DFT results

Compound, System, Functional, Remark, Result
aqueous cleavage of the Si-O bond of Si(OSi(OH)3)2(OH)-OSi(OH)3 (a cluster model of SiO2) by water (helped by H3PO4), "associative attack at 1 molar etchant, with 3 more water molecules included explicitly", ωB97M-V/SMD//B3LYP-D4, this method missed its lab check, ΔE_elec of the product complex vs. separated reactants -44.4 kJ/mol
Cl-covered GaN(0001) having three Cl atoms for each four uppermost Ga, "reaction Ga(HCOO)* + Cl* + HCOOH(g) → Ga(HCOO)2* + HCl(g) at a top Ga atom (originally bonded to 3 N and 2 Cl), 1.05 nm^2 surface supercell", r²SCAN+rVV10, not checked against measurements; a state may be metastable; the polar slab has an unscreened field, energy of reaction for ligand uptake 3.14 eV
"Zn-site-doped ZnO (P63mc, [P]/([P]+[Zn]) = 6.25%, N_P = 2.6×10²¹ cm⁻³)", "periodic array of neutral dopants, at the undoped r2SCAN lattice, site symmetry m", r²SCAN, not checked against measurements, "shift of the Fermi level relative to the conduction band edge due to spin-orbit coupling (rigid-band undoped host, same electron count) 0.000 eV"
monoclinic hafnium(IV) oxide, "complex of a Ba-for-Hf substitution and a Zr-for-Hf substitution, charge -1, spin 1/2, about C1 symmetry, nucleus: Hf with 7 O at 2.04 to 2.21 Å, 2.16 Å from the atom with the most spin", HSE, this charge is never the stable one; the isotropic part lacks core polarization, ¹⁷⁷Hf Fermi contact hyperfine interaction -9.49 MHz; dipolar ¹⁷⁷Hf hyperfine coupling constant T (A∥ = a_iso + 2T) -0.50 MHz
ceria (ceric oxide), "Sc-for-Ce substitution, net magnetization 1 μB (q = 0), 0 μB (q = -1)", r²SCAN, "such barriers missed their lab check, and real ones can be far lower", "E_b,n (classical, CC diagram, q = 0 before capture) 0.16 eV"
hydroxylated (0001) surface of α-Al₂O₃ with a bridging OH density of 15.3 nm⁻², "C atom (in a molecule with no bond to the surface; bonded to 3 H and C; one of 3 alike) of intact adsorbed tBuCOOH, at a coverage of 0.73/nm²", HSE06 ΔSCF on r²SCAN+rVV10 geometries, -, "C 1s BE (vs. E_vac of the adsorbate-free surface, one-point calibration to experiment) 289.79 eV"
"hydroxylated (001) surface of anatase TiO₂, bearing 4.7 terminal OH groups per square nanometre", "reaction OH* + phenol → OPh* + H2O (surface group's replacement), periodic surface cell, 1.28 nm²", rev-vdW-DF2//r²SCAN+rVV10, not checked against measurements, "barrier height referenced to the adsorbed state 0.61 eV; saddle-point energy relative to the separated reactants -0.20 eV; reverse barrier from the adsorbed products 0.19 eV; overall reaction barrier, maximum energy rise from any state to a subsequent state, including product desorption 0.61 eV"
a-InGaZnO₄, "reaction In-O + HCl → In-Cl + H-O of one molecule with one In-O bond, at one 2.15 Å bond picked as typical, with the attacked In bonded to 5 O, and the leaving O to 1 Ga, 1 Zn and 2 In at angles of 105°, 106° and 120° to the bond, before the molecule comes", r²SCAN+rVV10, a learned potential made the glass, Bader charge on the attacked In atom 1.89 e; Bader charge of the leaving oxygen -1.27 e